When rhombohedral SiCNBr3 (R3m, #160) is calculated with r2SCAN+D4, the calculated Eg^dir is 5.01 eV.